DFT results

Calculations on sodium lanthanum titanate in P4/mmm with MACE-MPA-0 (machine-learned potential) yield a lowest optical phonon at the zone centre (negative if imaginary) of -40.29 cm⁻¹.